DFT results

Si (space group I-42d) by r²SCAN → computed band gap E<sub>g</sub> 1.04 eV; vs measured: Si (phase not stated): band gap = 1.17 eV (minimum gap)
Cs<sub>5</sub>S<sub>2</sub>Cl (space group No. 140) by HSE06 → computed band gap E<sub>g</sub> 3.15 eV